Q: What does r2SCAN give for rhombohedral Ge2IrPtSi2 (R-3m, No. 166) (cell parameters taken from IrNiGe2Si2)?
A: The density of states within about 0.2 eV of the Fermi level is 0.188 states/eV per atom.

Task: estimate the MACE-MPA-0 (machine-learned potential) result for orthorhombic MnPt4Zn3 (Pmmm, No. 47).
Answer: formation energy -0.54 eV per atom

Q: What does r2SCAN give for cubic MoTa2Ti (Pm-3m, No. 221)?
A: The density is 12.26 g/cm³, the mean distance to the nearest neighbour is 2.777 Å and the lattice constant a is 6.494 Å.

Task: estimate the PET-OMat-S (machine-learned potential) result for trigonal Fe3Ir2Ni5 (P3m1, No. 156).
Answer: volume 12.1 Å³ per atom

Task: estimate the HSE06+D3(BJ) result for hexagonal B2Br3I3 (P-6, No. 174) (3 GPa).
Answer: calculated band gap 3.19 eV

Task: estimate the PBEsol result for CuS2F (C2221).
Answer: density 3.995 g/cm³, mean distance to the nearest neighbour 1.971 Å, lattice constant b 7.374 Å and mean distance from the S site to its first shell of neighbours 1.942 Å

Q: What does r2SCANh give for rhombohedral Sb2Te3 (R-3m) (+3.38% shear strain between [1-100] and [0001])?
A: The calculated smallest direct gap is 0.489 eV.

Q: What does PBEsol give for monoclinic Au8InSn2 (C2/m, No. 12)?
A: The lattice constant a is 15.09 Å, the lattice constant b is 4.137 Å, the lattice constant c is 6.811 Å, the density is 15.68 g/cm³, the mean distance to the nearest neighbour is 2.880 Å and the β of the conventional cell is 106.2 °.

Task: estimate the MEAM (force field) result for TiNi4Al5 (P4/mmm) (+1% biaxial strain in the (001) plane) (remark: doubtful: it relaxed to a cell whose proportions differ from the given one's by over 8%).
Answer: volume 13.1 Å³ per atom

Task: estimate the r2SCAN result for cubic FeO6Pb2Zr (Fm-3m, No. 225).
Answer: formation energy -1.98 eV per atom

Q: What does MGGAC give for LaOs2Ge2 (I4/mmm) (on the lattice of PuOs2Ge2)?
A: The density of states within about 0.2 eV of the Fermi level is 0.515 states/eV per atom.

Task: estimate the HSE06+D3(BJ) result for rhombohedral Cl6Cu2Mo (R-3, No. 148) ((0001) in-plane biaxial strain of -0.75%).
Answer: largest spin moment on one atom 1.781 μB

Task: estimate the PBEsol result for Zn2AlNSe2 (Cmc21).
Answer: transverse speed of sound in a polycrystal 2.851 km/s and elastic Debye temperature 364.2 K

Q: What does PET-OMat-S (machine-learned potential) give for TaV2MoO6 (R3) (remark: doubtful: it relaxed to a cell whose proportions differ from the given one's by over 8%)?
A: The lowest optical phonon at the zone centre (negative if imaginary) is 143.4 cm⁻¹.

Task: estimate the SevenNet-0 (machine-learned potential) result for Ti3SnO (Pm-3m) (remark: without LO-TO splitting).
Answer: highest zone-center phonon frequency 256 cm⁻¹

Task: estimate the DD-PBE0 result for trigonal Al5As4InP2 (P3m1, No. 156).
Answer: calculated band gap 1.26 eV